First-principles data

Crystal & Symmetry & System & Theory & Remark & Calculated band gap [eV] & measured \\
\hline
Tl₃SbAs₂Te₆ & C2/m & - & HSE06 & - & 0.61 & - \\
Cr₂CoNi₅ & I4/mmm & - & PBEsol & doubtful & 0.00 & - \\
Mn₂FeIr & Fm3̄m & - & PBEsol & - & 0.00 & - \\
K₂CdGeSe₄ & - & thin (100)-oriented layer, ca. 8 Å thick, in the ordered crystal's own setting, outermost Se sites occupied by S & HSE06 & - & 2.71 & - \\
MgZrNi & P6̄2m & - & LDA & - & 0.00 & - \\
CsAlSe2 & C2/c & (001) surface, 11.1 Å film & PBEsol & - & 2.49 & - \\
MnB & Cmcm & (001) surface, 8.8 Å film & PBEsol+SOC & - & 0.00 & bulk MnB (Pnma): band gap = 0 eV (a metal, no gap) \\
TiV₂WN₂ (100) & Imm2 & t_film = 5.9 Å & PBEsol & - & 0.00 & - \\
Ag₅Te₂S & C2/c & - & PBEsol & - & 0.00 & - \\
Mg5S4Se & I4/mmm & (100) surface, 5.6 Å film & LDA & - & 0.00 & - \\
MoAl (001) & Fd3̄m & t_film = 9.3 Å & r2SCAN+SOC & - & 0.00 & - \\
Al3GaGe2O10 & Cm & - & HSE06 & - & 5.67 & - \\
ZrRhGa (101̄0) & P6̄2m & t_film = 18.7 Å & HSE06 & - & 0.00 & - \\
VNi₅ & - & thin (110)-oriented layer, approx. thickness: 9 Å, orientation: {311} (parent cubic basis), substitution: Co for outermost Ni & PBEsol & doubtful & 0.00 & - \\
CaAu₂Al (112̄0) & R3̄m & t_film = 8.9 Å & SG4 & - & 0.00 & - \\
SrSc₂S₃O & Cmc2₁ & - & HSE06 & - & 1.88 & - \\